First-principles data

HISS gives monoclinic RaS2 [C2/c, No. 15] a Debye temperature Θ_D from the average sound velocity of 174.2 K.

r2SCAN gives tetragonal ordered MgSn0.5Si0.5N2 [I-4, No. 82] a Debye temperature Θ_D from the average sound velocity of 637.9 K.

HSE06 gives MoZn2Al [P4/mmm] a Debye temperature Θ_D from the average sound velocity of 447.4 K.

WC predicts that Mg2SiGeAs4 [I-4] has a Debye temperature Θ_D from the average sound velocity of 296.5 K.